First-principles data

At the DFT-PBE level, ordered KTa0.5Nb0.5O3 (space group I4mm) (remark: doubtful: it includes the strain energy of another functional's geometry) shows a ΔH_mix relative to KNbO3 (P4mm) and KTaO3 (P4mm) of 3.287 meV/atom.